Computed values

Crystal, System, Functional, Remark, Result
α-cristobalite SiO₂(101) slab with single (Q3) silanols at a coverage of 4.9 nm⁻², "C atom (in a molecule with no bond to the surface; bonded to 2 H, O and C; one of 3 alike) of intact adsorbed Sb(OEt)3, surface concentration Γ = 0.61 nm⁻²", r2SCAN ΔSCF on r2SCAN+rVV10 geometries, "its lab check passed, but had no case like this; less sure, as electrons probably drifted into a level that the hole pulls down", "C 1s binding energy (referenced to the vacuum level of the adsorbate-free surface, calibrated to one measured line) 291.89 eV"
TiN(100) (clean surface), "C atom (in C4H10Al; bonded to 3 H and C; one of 2 alike) of the adsorbed product of the step AlEt3 → AlEt2* + Et*, surface concentration Γ = 0.86 nm⁻²", RPBE ΔSCF on r2SCAN+rVV10 geometries, "its lab check passed, but had no case like this; the product may have lower forms; the hole is probably overscreened in this small cell", "binding energy of the C 1s photoemission line (zero at the Fermi level, calibrated using one measured line) 285.42 eV"
Mo(110) (clean surface), "C atom (bonded to 3 H and N; one of 4 alike) of intact adsorbed Mo(NtBu)2(NMe2)2, surface concentration Γ = 0.65 nm⁻²", PBEsol ΔSCF on r2SCAN+rVV10 geometries, "its lab check passed, but had no case like this; at best metastable, as a reacted form is lower", "binding energy of the C 1s photoemission line (zero at the Fermi level, calibrated using one measured line) 285.37 eV"
"W(110), with half a layer of O in threefold hollows (2×1)", "C atom (in C2H5Zn; bonded to 2 H, C and Zn) of the adsorbed product of the step ZnEt2 → ZnEt* + Et*, coverage 0.88 per nm²", PBEsol ΔSCF on r2SCAN+rVV10 geometries, "its lab check passed, but had no case like this; the product may have lower forms", "binding energy of the C 1s photoemission line (zero at the Fermi level, calibrated using one measured line) 283.33 eV"
clean (100) surface of silicon with p(2×2) ordering of buckled dimers, "C atom (in C5H5Mg; bonded to H, 2 C and Mg; one of 5 alike) of the adsorbed product of the step MgCp2 → Mg(C5H5)* + C5H5*, surface concentration Γ = 0.85 nm⁻²", PBEsol ΔSCF on r2SCAN+rVV10 geometries, "its lab check passed, but had no case like this; the product may have lower forms", "C 1s binding energy (referenced to the vacuum level of the adsorbate-free surface, calibrated to one measured line) 289.15 eV"
"bare Ge(100), with buckled dimers (p(2×2))", "C atom (bonded to H and 2 C; one of 2 alike) of intact adsorbed MgCp2, coverage 0.78 per nm²", HSE06 ΔSCF on r2SCAN+rVV10 geometries, "its lab check passed, but had no case like this; partly dissociated, with a bond stretched by over 18%; less sure, as electrons probably drifted into a level that the hole pulls down", "C 1s binding energy (referenced to the vacuum level of the adsorbate-free surface, calibrated to one measured line) 288.95 eV"
clean monoclinic HfO₂(001) surface, "C atom (bonded to 2 H, C and Al; one of 2 alike) of intact adsorbed AlEt3, surface concentration Γ = 0.95 nm⁻²", HSE06 ΔSCF on r2SCAN+rVV10 geometries, "its lab check passed, but had no case like this; the surface is metastable, as it has a lower form; at best metastable, as a reacted form is lower", "C 1s binding energy (referenced to the vacuum level of the adsorbate-free surface, calibrated to one measured line) 288.75 eV"
"hydroxylated monoclinic ZrO2(-111), with 4.5 bridging OH per nm²", "C atom (in C12H10Co2O6; bonded to 3 C and Co) of reacted dicobalt hexacarbonyl tert-butylacetylene (rearranged), coverage 0.75 per nm²", HSE06 ΔSCF on r2SCAN+rVV10 geometries, "its lab check passed, but had no case like this; other products may be lower", "C 1s binding energy (referenced to the vacuum level of the adsorbate-free surface, calibrated to one measured line) 289.81 eV"
bare rutile TiO2(110), "C atom (in C2H5Zn; bonded to 3 H and C) of the adsorbed product of the step ZnEt2 → ZnEt* + Et*, coverage 0.87 per nm²", r2SCAN ΔSCF on r2SCAN+rVV10 geometries, "its lab check passed, but had no case like this; the product may have lower forms", "C 1s binding energy (referenced to the vacuum level of the adsorbate-free surface, calibrated to one measured line) 290.11 eV"
hydroxylated α-Al₂O₃(0001) substrate with 5.1 × 10¹⁴ terminal and 5.1 × 10¹⁴ bridging OH groups per cm², "C atom (bonded to 3 H and C) of intact adsorbed acetic acid, surface concentration Γ = 0.73 nm⁻²", PBEsol ΔSCF on r2SCAN+rVV10 geometries, a bond of the surface opens, "C 1s binding energy (referenced to the vacuum level of the adsorbate-free surface, calibrated to one measured line) 291.56 eV"
"bare cubic TaN(100), distorted", "C atom (bonded to 3 H and Si; one of 3 alike) of intact adsorbed SiHMe3, coverage 0.65 per nm²", r2SCAN ΔSCF on r2SCAN+rVV10 geometries, "its lab check passed, but had no case like this; the thin slab distorts; the surface is metastable, as it has a lower form; the slab is probably too thin, so it may be 0.4 eV off; at best metastable, as a reacted form is lower; the hole is probably overscreened in this small cell", "binding energy of the C 1s photoemission line (zero at the Fermi level, calibrated using one measured line) 285.57 eV"
hydroxylated h-La₂O₃(0001) with 10.0 OH nm⁻², "C atom (in C2H5Zn; bonded to 2 H, C and Zn) of the adsorbed product of the step O-H* + ZnEt2 → O-ZnEt* + C2H6, surface concentration Γ = 0.83 nm⁻²", PBEsol ΔSCF on r2SCAN+rVV10 geometries, "its lab check passed, but had no case like this; one of several forms of this termination; the surface is metastable, as it has a lower form; the product may have lower forms; a little less sure, as it converged slowly", "C 1s binding energy (referenced to the vacuum level of the adsorbate-free surface, calibrated to one measured line) 287.56 eV"